HSE06 hybrid DFT gives an O vacancy with added NH near the interface of Al2O3 on cation-terminated In0.5Ga0.5As(001) (0.1 Å into In0.5Ga0.5As from interface 1 (cation-terminated top (001) face of In0.5Ga0.5As, in contact with Al2O3)) (remark: one site in one model) a M_tot (spin) for charge state 0 of 0.00 μ_B.
HSE06 hybrid DFT gives O interstitial near the amorphous Al2O3/amorphous SiO2 interface (d = 0.1 Å from interface 2 into a-SiO2, first shell: 1 Al / 1 O (charge +1), 3 Al (charge -2)) (remark: one site in one model) a M_tot (spin) for charge state +1 of 1 μ_B, a nearest-neighbour distance of the O atom (O–O), q = +1 of 1.300 Å, an intrinsic atomic orbital charge, O atom, q = +1 of -0.23 e and a Hirshfeld spin moment of the O atom carrying the most spin, charge state +1 of 0.55 μ_B.
HSE06 hybrid DFT predicts that H interstitial near the amorphous Al2O3/amorphous Si3N4 interface (on the a-Si3N4 side, 4.0 Å from interface 2, bonds to N: 1 at charge +1, 1 at charge -1) (remark: one site in one model) has a M_tot (spin) for charge state +1 of 0.00 μ_B, a shortest bond length of the H atom, to N, charge state +1 of 1.012 Å and an intrinsic atomic orbital charge, H atom, q = +1 of 0.34 e.
HSE06 hybrid DFT predicts that an O vacancy with added NH near the interface of amorphous HfO2 on amorphous InGa3Zn2O8 (in the amorphous HfO2, 0.2 Å away from interface 1) (remark: one site in one model; the passivant doesn't stay bonded at the defect) has a M_tot (spin) for charge state +6 of 0.00 μ_B.
HSE06 hybrid DFT gives interstitial H near the interface of HfO2/SiO2 on Si(110) (1.8 Å into the amorphous SiO2 from interface 1, the upper (110) face of Si against SiO2, bonded to 1 O at charge +1, bonded to 1 Hf + 1 Si at charge -1) (remark: one site in one model; its depth differs with its charge) a M_tot (spin) for charge state -1 of 0.00 μ_B, a shortest bond length of the H atom, to Si, charge state -1 of 1.701 Å and an intrinsic atomic orbital charge, H atom, q = -1 of -0.26 e.
HSE06 hybrid DFT gives C on N's site with added H near the interface of Al2O3 on GaN(0001) (1.5 Å into the GaN from interface 1, the Ga face, (0001), of GaN against Al2O3) (remark: one site in one model; its depth differs with its charge) a M_tot (spin) for charge state 0 of 0.00 μ_B.
r2SCAN meta-GGA gives an extra Ti atom in silicon-rich hydrogenated amorphous silicon nitride (SiN:H) with 13% H (charge 0, mean over cells) (remark: the glass is a bond-switching model; an electronic state is unsure) a N↑ − N↓ at the saddle point of migration of 1 μ_B, a closest-atom distance from Ti in the transition-state configuration for migration of 1.92 Å and a transition-state strain energy of the glass matrix for migration of 8.73 eV.
HSE06 hybrid DFT predicts that an O vacancy with Mg in place of Hf beside it near the interface of amorphous HfO2 on amorphous SiO2 (in the amorphous HfO2, 0.3 Å away from interface 1) (remark: one site in one model) has a M_tot (spin) for charge state 0 of 0.00 μ_B.
r²SCAN+rVV10 gives an isolated H atom on free-standing graphene containing a 21.8° tilt GB composed of five- and seven-membered rings (permeation TS) (remark: bonds of the sheet break open) a M_tot (spin) of 1 μ_B.
HSE06 hybrid DFT predicts that C interstitial near the interface of SiO2 on both c-plane faces of 4H-SiC (model no. 3) (Si-face 4H-SiC(0001)/SiO2 interface 1, 1.9 Å on the 4H-SiC side, 1 C + 2 Si coordination for charge +2, 4 Si coordination for charge -2) (remark: one site in one model; the defect moves or rebonds away from this site) has a M_tot (spin) for charge state 0 of 0.00 μ_B, a shortest bond length of the C atom, to Si, charge state 0 of 1.869 Å and an intrinsic atomic orbital charge, C atom, q = 0 of -1.05 e.
HSE06 hybrid DFT predicts that an O vacancy with 2 neighboring O replaced by 2 N, near the a-SiO2/a-InGaZnO4 interface (in the amorphous InGaZnO4, 3.3 Å away from interface 1) (remark: one site in one model) has a M_tot (spin) for charge state +6 of 0.00 μ_B.
HSE06 hybrid DFT predicts that an O vacancy with added N near the interface of amorphous ZrO2 on amorphous Al2O3 (0.1 Å into the amorphous Al2O3 from interface 1) (remark: one site in one model; the passivant doesn't stay bonded at the defect; its depth differs with its charge) has a M_tot (spin) for charge state +5 of 0.00 μ_B, a shortest bond length of the N atom, to O, charge state +5 of 1.235 Å and an intrinsic atomic orbital charge, N atom, q = +5 of 0.39 e.
HSE06 hybrid DFT gives O-site N near the a-Al2O3/a-InGa3Zn2O8 interface (site in the amorphous InGa3Zn2O8 film, 6.3 Å off interface 1, bonds to 1 gallium, 2 indium and 1 zinc) (remark: one site in one model) a M_tot (spin) for charge state +3 of 0.00 μ_B, a shortest bond length of the N atom, to O, charge state +3 of 1.412 Å and an intrinsic atomic orbital charge, N atom, q = +3 of -0.20 e.
HSE06 hybrid DFT gives a Ge dangling bond (backed by two Ge and one Si) with B in place of the Ge near the interface of SiO2 on relaxed Si0.25Ge0.75(001) (within Si0.25Ge0.75, 0.5 Å from interface no. 2) (remark: one site in one model) a M_tot (spin) for charge state +1 of 1 μ_B, a shortest bond length of the B atom, to Ge, charge state +1 of 2.025 Å, an intrinsic atomic orbital charge, B atom, q = +1 of -0.28 e and a Hirshfeld spin moment of the B atom carrying the most spin, charge state +1 of 0.63 μ_B.
HSE06 hybrid DFT gives a V_O–2H complex near the o-Hf0.5Zr0.5O2(100)/a-SiO2 interface (at a depth of 3.0 Å in orthorhombic Hf0.5Zr0.5O2, measured from interface 1) (remark: one site in one model; the passivant doesn't stay bonded at the defect; its depth differs with its charge) a M_tot (spin) for charge state +3 of 1 μ_B and a Hirshfeld spin moment of the Hf atom carrying the most spin, charge state +3 of 0.26 μ_B.
HSE06 hybrid DFT gives a near-interface Ga vacancy, HfO2 on (110) GaAs (distance 3.3 Å into GaAs from interface 2, (110) lower face of GaAs meeting HfO2, site coordinated by 4 As) (remark: one site in one model; a broken-symmetry spin state) a M_tot (spin) for charge state -1 of 0.00 μ_B, a minimum As–As distance across the vacancy (q = -1) of 3.42 Å and a Hirshfeld spin moment of the As atom carrying the most spin, charge state -1 of 0.52 μ_B.
HSE06 hybrid DFT predicts that Hf_Si in the vicinity of the HfO2/Si(001) interface (0.4 Å into amorphous HfO2 from interface 2 = lower (001) Si face against HfO2, 2 O + 2 Si coordinated site) (remark: one site in one model) has a M_tot (spin) for charge state -1 of 1 μ_B, a shortest bond length of the Hf atom, to O, charge state -1 of 1.855 Å, an intrinsic atomic orbital charge, Hf atom, q = -1 of 1.07 e and a Hirshfeld spin moment of the Hf atom carrying the most spin, charge state -1 of 0.43 μ_B.
HSE06 hybrid DFT gives an oxygen vacancy with Cl added, close to the interface between SiO2 and Si(001) (model 2) (Si side of interface 1, d = 0.8 Å) (remark: one site in one model; the passivant doesn't stay bonded at the defect; its rebonding leaves an atom further out short of a bond; its depth differs with its charge) a M_tot (spin) for charge state 0 of 1 μ_B, a shortest bond length of the Cl atom, to Si, charge state 0 of 2.029 Å, an intrinsic atomic orbital charge, Cl atom, q = 0 of -0.28 e and a Hirshfeld spin moment of the Si atom carrying the most spin, charge state 0 of 0.59 μ_B.
HSE06 hybrid DFT gives interstitial H near the interface of SiO2 on Si0.75Ge0.25(001) strained to Si (0.6 Å into the amorphous SiO2 from interface 1, bonded to 1 Si at charge +1, bonded to 1 Si at charge -1) (remark: one site in one model; its rebonding leaves an atom further out short of a bond) a M_tot (spin) for charge state -1 of 0.00 μ_B, a shortest bond length of the H atom, to Si, charge state -1 of 1.483 Å and an intrinsic atomic orbital charge, H atom, q = -1 of -0.16 e.
HSE06 hybrid DFT gives an O vacancy with added NH near the interface of amorphous Al2O3 on amorphous InGaZnO4 (in the amorphous InGaZnO4, 1.5 Å away from interface 1) (remark: one site in one model; the passivant doesn't stay bonded at the defect) a M_tot (spin) for charge state +4 of 0.00 μ_B.
HSE06+D3(BJ) gives an O vacancy near the interface of an amorphous HfO2 layer on a MoS2 monolayer (a-HfO2 side, 2.2 Å from interface 2, site with 3 Hf nearest neighbors) (remark: one site in one model) a M_tot (spin) for charge state +2 of 0.00 μ_B and a minimum Hf–Hf distance across the vacancy (q = +2) of 3.33 Å.
HSE06 hybrid DFT predicts that V_O defect in the interface region of a-La2O3 on a-SiO2 (a-La2O3 side, 1.5 Å from interface 2, site with 4 La nearest neighbors) (remark: one site in one model) has a M_tot (spin) for charge state 0 of 0.00 μ_B, a minimum La–La distance across the vacancy (q = 0) of 3.92 Å and a Hirshfeld spin moment of the La atom carrying the most spin, charge state 0 of -0.16 μ_B.
HSE06 hybrid DFT gives N_O-F complex near the a-HfO2/a-In2O3 interface (in the amorphous In2O3, 5.5 Å away from interface 1) (remark: one site in one model; its depth differs with its charge) a M_tot (spin) for charge state +5 of 1 μ_B and a Hirshfeld spin moment of the N atom carrying the most spin, charge state +5 of 0.45 μ_B.
r²SCAN+rVV10 gives a single F atom on free-standing single-layer 1H-MoS2 with a monovacancy in the upper S plane (permeation TS) (remark: bonds of the sheet break open) a M_tot (spin) of 1 μ_B, a m_opp,max within the PAW sphere of 0.51 μ_B and a largest local magnetic moment (magnitude, within the PAW sphere) of 0.52 μ_B.
HSE06 hybrid DFT gives near-interface O interstitial in GeO2/Ge(001) (d = 5.2 Å from interface 1 into a-GeO2, first shell: 1 Ge / 1 O (charge 0), 2 Ge (charge -2)) (remark: one site in one model) a M_tot (spin) for charge state 0 of 0.00 μ_B, a nearest-neighbour distance of the O atom (O–O), q = 0 of 1.435 Å and an intrinsic atomic orbital charge, O atom, q = 0 of -0.41 e.
HSE06 hybrid DFT predicts that carbon on an outer N site in a free-standing MoSi2N4 monolayer (remark: such sites, shapes and spins missed their lab check) has a net spin polarization N_↑ − N_↓ in the -1 charge state of 0.0 μ_B, a nearest-neighbour C–Si distance in charge state -1 of 1.76 Å and a q_Bader(C), charge state -1 of -2.83 e.
HSE06 hybrid DFT gives V_Ga near the interface of SiO2 on the polar faces of GaN (GaN side of interface 2, the N-face (000-1) of GaN facing SiO2, 1.2 Å in, 4 N neighbours) (remark: one site in one model) a M_tot (spin) for charge state +3 of 0.00 μ_B and a minimum N–N distance across the vacancy (q = +3) of 1.26 Å.
HSE06 hybrid DFT predicts that a V_O–H complex near the Si(001)/Si4O5N2 interface (in the amorphous Si4O5N2, 4.7 Å away from interface 1) (remark: one site in one model; the passivant doesn't stay bonded at the defect; the defect moves or rebonds away from this site; its rebonding leaves an atom further out short of a bond; its depth differs with its charge) has a M_tot (spin) for charge state +2 of 1 μ_B, a shortest bond length of the H atom, to N, charge state +2 of 1.031 Å, an intrinsic atomic orbital charge, H atom, q = +2 of 0.36 e and a Hirshfeld spin moment of the Si atom carrying the most spin, charge state +2 of 0.67 μ_B.
r2SCAN meta-GGA gives an extra Mg atom in amorphous SiOₓ with x = 1.75 (charge +1, mean over cells' lowest sites) (remark: the glass is a bond-switching model) a total spin moment of the cell of 1 μ_B.
HSE06 hybrid DFT predicts that Si on Hf's site near the interface of amorphous HfO2 on amorphous In3GaZn2O8 (6.2 Å into the amorphous HfO2 from interface 1, at a site bonded to 6 O) (remark: one site in one model) has a M_tot (spin) for charge state 0 of 0.00 μ_B, a shortest bond length of the Si atom, to O, charge state 0 of 1.635 Å and an intrinsic atomic orbital charge, Si atom, q = 0 of 1.70 e.
HSE06 hybrid DFT predicts that an As vacancy with added 2 H near the interface of Al2O3 on As-terminated GaAs(001) (0.7 Å into the GaAs from interface 1, the upper As-terminated (001) face of GaAs against Al2O3) (remark: one site in one model) has a M_tot (spin) for charge state -1 of 0.00 μ_B.
HSE06 hybrid DFT gives an O vacancy near the interface of orthorhombic Hf0.5Zr0.5O2(100) on amorphous Al2O3 (4.6 Å into the orthorhombic Hf0.5Zr0.5O2 from interface 2, at a site bonded to 1 Hf + 2 Zr) (remark: one site in one model) a M_tot (spin) for charge state +2 of 0.00 μ_B and a minimum Hf-Zr distance across the vacancy (q = +2) of 3.83 Å.